[PBE] Al2SiO5 (Cmcm): relative total energy (P-1 phase taken as zero) = 92.19 meV atom⁻¹